Simulation summary

SiH3SiHSiH3 on Si-terminated Mo3Si(110) with 7.4 Br atoms per nm² preadsorbed, simulation cell of 1.35 nm² in the surface plane / rev-vdW-DF2 (remark: the layer rearranges into a higher form than its reference, and a lower one may exist) / d_min(Si–Mo), adsorbate Si to surface Mo: 3.01 Å / d_min(H–Mo), adsorbate H to surface Mo: 1.84 Å / d_min(Si_ads-Si_surf): 2.42 Å / longest Si–H bond in the adsorbed species: 1.60 Å / maximum Si-Si bond length within the adsorbate: 2.36 Å